DFT results

Formula; Case; Theory; Remark; Result
interstitial H near the interface of SiO2 on GaN(1-100); 0.9 Å into the amorphous SiO2 from interface 2, bonded to 1 O at charge +1, bonded to 1 Si at charge -1, Fermi level at the VBM of GaN, against H2 molecules; HISS; "one site in one model; its depth differs with its charge; not checked against measurements"; ΔEf, charge state -1 4.18 eV
gas-phase silylation Cu(iPr-amd) + Si2H6 → Cu(SiH3) + SiH3N(C(CH3)(NCH(CH3)2))(CH(CH3)2); iPr-amd: N,N'-diisopropylacetamidinate; ωB97X-D3(BJ); -; change in entropy from reactants to products at 298 K and 1 bar -1.1 J/(mol K)